[r2SCAN+rVV10] (110) superlattice composed of the perovskites BaTiO3 and BaSnO3, alternating 1 and 1 cation planes, zero stress (remark: not checked against measurements): formation energy relative to 0.5 perovskite BaTiO3 + 0.5 perovskite BaSnO3 = -19.0 meV per formula unit